- Cu6Zn5 (Immm): DFT-r2SCAN resistivity times mean free path along worst axis 10.6 ×10⁻¹⁶ Ω m²
- tetragonal MgPd12Au3 (P4/mmm): DFT-r2SCAN resistivity times mean free path along worst axis 9.68 ×10⁻¹⁶ Ω m², spin polarisation of current 10 %
- W5Mo6Cr (Immm): DFT-r2SCAN resistivity times mean free path along worst axis 10.7 ×10⁻¹⁶ Ω m², spin polarisation of current -18 %
- orthorhombic Mg5Ir6Sn (Cmmm): DFT-r2SCAN resistivity times mean free path along worst axis 10.3 ×10⁻¹⁶ Ω m²
- Pd2SnSe3 (P-3m1): DFT-r2SCAN resistivity times mean free path along worst axis 21.1 ×10⁻¹⁶ Ω m²
- orthorhombic Hf2ZrPtAu2Al3 (Amm2): DFT-r2SCAN resistivity times mean free path along worst axis 44.2 ×10⁻¹⁶ Ω m²
- orthorhombic Ta2CoP (Amm2): DFT-r2SCAN resistivity times mean free path along worst axis 19.7 ×10⁻¹⁶ Ω m²
- tetragonal CaMgZn2Al (I-4m2): DFT-r2SCAN resistivity times mean free path along worst axis 11.0 ×10⁻¹⁶ Ω m²
- Ba2AuSb3 (Fmmm): r²SCAN+rVV10 resistivity times mean free path along worst axis 107 ×10⁻¹⁶ Ω m²
- orthorhombic CoZn (Pmma): DFT-r2SCAN resistivity times mean free path along worst axis 18.7 ×10⁻¹⁶ Ω m²
- La2Au3ZnSi4 (P-4m2): DFT-r2SCAN resistivity times mean free path along worst axis 48.9 ×10⁻¹⁶ Ω m²
- orthorhombic HoRhSi (Pnma): DFT-r2SCAN resistivity times mean free path along worst axis 27.8 ×10⁻¹⁶ Ω m²